Simulation summary

Q: What does a dielectric-dependent hybrid+SOC give for PbHfO3/SrSnO3 on LaScO3(001)?
A: The valence band lineup (PbHfO₃ measured from SrSnO₃) is 1.421 eV, the calculated bandgap of PbHfO₃ is 3.482 eV and the calculated bandgap of SrSnO₃ is 4.255 eV.

Task: estimate the HSE06+SOC result for MgZnO (Mg fraction 0.375)/zinc oxide on a (0001) ZnO substrate (remark: this method failed a lab check: barrier for holes).
Answer: valence band lineup (Mg₀.₃₇₅Zn₀.₆₂₅O measured from ZnO) -0.334 eV